| Crystal | Space group | Method | Result |
|---|---|---|---|
| K₂EuTa₅O₁₅ | Pbam, orthorhombic | r2SCAN meta-GGA | sizes of spin moments (with spin-orbit coupling, Eu) 6.07 μB; net spin moment (with spin-orbit coupling) 5.98 μB per formula unit |
| FrMnCmSe₃ | Cmcm, orthorhombic | r²SCAN+rVV10 | sizes of spin moments (with spin-orbit coupling, Mn) 4.15 μB; sizes of spin moments (with spin-orbit coupling, Cm) 6.57 μB |
| Rb₂Pd₂US₄ | C2/m, monoclinic | r2SCAN meta-GGA | sizes of spin moments (with spin-orbit coupling, U) 1.22 μB |
| K2CePu2S6 | C2/m | r²SCAN+rVV10 | sizes of spin moments (with spin-orbit coupling, Ce) 0.70 μB; sizes of spin moments (with spin-orbit coupling, Pu) 4.31 μB; net spin moment (with spin-orbit coupling) 9.68 μB per formula unit |
| K₃Ca₂NpO₆ | C2/m, monoclinic | r²SCAN+U | sizes of spin moments (with spin-orbit coupling, Np) 1.73 μB; net spin moment (with spin-orbit coupling) 1.88 μB per formula unit |
| Tl₂NiPtO₆ | C2/m, monoclinic | r²SCAN+U | sizes of spin moments (with spin-orbit coupling, Ni) 1.67 μB |
| URu₂Zn₂₀ | Fd-3m, cubic | r2SCAN meta-GGA | sizes of spin moments (with spin-orbit coupling, U) 2.11 μB; net spin moment (with spin-orbit coupling) 2.28 μB per formula unit |
| FeAl₂SnO₆ | P1, triclinic | r²SCAN+U | sizes of spin moments (with spin-orbit coupling, Fe) 3.40 μB |